First-principles data

[r2SCAN+rVV10] hydrogen-passivated Si₀.₅Ge₀.₅(100)-2×1 surface with a single H bonded to every dimer atom, etch step (*Ge)2(*SiH)Ge(OH) + H2O(g) → (*Ge)(*SiH)Ge(OH)2 + *GeH (H2O breaking the Ge-Ge back bond), 1.22 nm² cell (remark: one random arrangement of the alloy): r(Ge–O) (newly formed bond, product) = 1.80 angstrom, r(Ge–H) (newly formed bond, product) = 1.53 angstrom